## MgO, N-Ti pair (N_O–Ti_Mg), charge 0, spin 1/2, about C4v symmetry, nucleus: Ti with 1 N at 1.89 Å and 5 O at 2.13 to 2.20 Å, part of the defect and with the most spin
HSE06 hybrid DFT results
remark: transition-metal guests' couplings missed their lab check; much of the isotropic part may be the PAW potential's error; the orbital term is left out, and may be large
⁴⁷Ti hyperfine matrix eigenvalue with the smallest absolute value: 32.6 MHz
⁴⁷Ti hyperfine matrix eigenvalue with the second-largest absolute value: 32.6 MHz
principal titanium-47 hyperfine parameter of greatest magnitude: 83.0 MHz
core-polarization (CP) term of the ⁴⁷Ti contact hyperfine interaction: 58.7 MHz